{"compound": "alpha-Al2O3", "space_group": "R-3c", "system": "Zr on Al's site next to interstitial H, in its lowest form at each charge", "method": "r2SCAN", "remark": "the supercell may bias an open shell's anisotropy; not checked against measurements", "slope of the formation energy with tensile biaxial strain in the (001) plane (charge -1, Fermi level at the valence band top) [meV/%]": -600, "slope of the formation energy with tensile strain under uniaxial stress along [100] (charge -1, Fermi level at the valence band top, minimum over orientations) [meV/%]": -218, "slope of the formation energy with tensile strain under uniaxial stress along [100] (charge -1, Fermi level at the valence band top, maximum over orientations) [meV/%]": -204}
{"compound": "monoclinic HfO2", "space_group": "No. 14", "system": "complex of Ti at the Hf position and Sr at the Hf position, most favourable atomic arrangement for each defect charge", "method": "r2SCAN", "remark": "the pair may not be bound; the supercell may bias an open shell's anisotropy; not checked against measurements", "slope of the formation energy with tensile biaxial strain in the (001) plane (charge -3, Fermi level at the valence band top) [meV/%]": -290, "slope of the formation energy with tensile strain under uniaxial stress along [100] (charge -3, Fermi level at the valence band top) [meV/%]": -202}
{"compound": "MgO", "system": "complex of N at the O position and N at the O position, most favourable atomic arrangement for each defect charge", "method": "HSE06", "remark": "the supercell may bias an open shell's anisotropy; not checked against measurements", "slope of the formation energy with tensile biaxial strain in the (001) plane (charge +3, Fermi level at the valence band top, minimum over orientations) [meV/%]": -344, "slope of the formation energy with tensile biaxial strain in the (001) plane (charge +3, Fermi level at the valence band top, maximum over orientations) [meV/%]": -300, "slope of the formation energy with tensile strain under uniaxial stress along [110] (charge +3, Fermi level at the valence band top, minimum over orientations) [meV/%]": -200, "slope of the formation energy with tensile strain under uniaxial stress along [110] (charge +3, Fermi level at the valence band top, maximum over orientations) [meV/%]": -129}
{"compound": "rutile SnO2", "system": "Cr at the Sn position, most favourable atomic arrangement for each defect charge", "method": "r2SCAN", "remark": "the supercell may bias an open shell's anisotropy; not checked against measurements", "slope of the formation energy with tensile biaxial strain in the (001) plane (charge -1, Fermi level at the valence band top) [meV/%]": 42, "slope of the formation energy with tensile strain under uniaxial stress along [100] (charge -1, Fermi level at the valence band top) [meV/%]": 8}
{"compound": "alpha-quartz SiO2", "space_group": "No. 154", "system": "complex of F at the O position and Al at the Si position, most favourable atomic arrangement for each defect charge", "method": "HSE06", "remark": "the supercell may bias an open shell's anisotropy; not checked against measurements", "slope of the formation energy with tensile biaxial strain in the (001) plane (charge +1, Fermi level at the valence band top) [meV/%]": -45, "slope of the formation energy with tensile strain under uniaxial stress along [100] (charge +1, Fermi level at the valence band top, minimum over orientations) [meV/%]": -44, "slope of the formation energy with tensile strain under uniaxial stress along [100] (charge +1, Fermi level at the valence band top, maximum over orientations) [meV/%]": 4}
{"compound": "beta-Si3N4", "system": "complex of interstitial H and Mg at the Si position, most favourable atomic arrangement for each defect charge", "method": "DD-r2SCAN", "remark": "the supercell may bias an open shell's anisotropy; not checked against measurements", "slope of the formation energy with tensile biaxial strain in the (001) plane (charge 0) [meV/%]": -307, "slope of the formation energy with tensile strain under uniaxial stress along [100] (charge 0, minimum over orientations) [meV/%]": -163, "slope of the formation energy with tensile strain under uniaxial stress along [100] (charge 0, maximum over orientations) [meV/%]": -41}
{"compound": "monoclinic Ga2O3", "system": "complex of N at the O position and Ge at the Ga position, most favourable atomic arrangement for each defect charge", "method": "DD-r2SCAN", "remark": "the supercell may bias an open shell's anisotropy; not checked against measurements", "slope of the formation energy with tensile biaxial strain in the (001) plane (charge +1, Fermi level at the valence band top) [meV/%]": -47, "slope of the formation energy with tensile strain under uniaxial stress along [100] (charge +1, Fermi level at the valence band top) [meV/%]": -15}